Simulation summary

Li2SrCaF6 (P21/m) by DFT-r2SCAN -> magnetic moment 0.0 μ_B/atom
Ba2MnCl6 (#225) by r2SCAN+U -> magnetic moment 0.0 μ_B/atom
Y9Ni2As5Se4 (#166) by DFT-r2SCAN -> magnetic moment 0.0 μ_B/atom
KLaTc2O6 (R-3) by r2SCAN+rVV10 -> magnetic moment 0.0 μ_B/atom